SbNbS4 (#187) (+2% biaxial strain in the (0001) plane, other dimensions held) was studied in PBE+D3(BJ), where its lowest zone-center optical phonon frequency (negative if imaginary) equals 22.87 cm⁻¹.